| compound | symmetry | case | method | remark | result |
|---|---|---|---|---|---|
| Zn2SnO4 | P4_122, tetragonal | Ir at the Zn position, at the 4a Wyckoff position with 6 O nearest neighbours, average distance 2.13 Å | DD-RSH-CAM | - | spectral width of the emission at T = 300 K (e⁻ capture, initial q = +2) 0.62 eV |
| ζ-Nb2O5 | - | Sr at the Nb position | DD-RSH-CAM | - | spectral width of the emission at T = 300 K (e⁻ capture, initial q = 0) 0.90 eV |
| ordered Mg0.5Zn0.5Se | P-4m2, tetragonal | Fe at the Mg position, alloy with ordered site occupancies | DD-RSH-CAM | this method missed its lab check on levels | spectral width of the emission at T = 300 K (e⁻ capture, initial q = +1) 0.33 eV |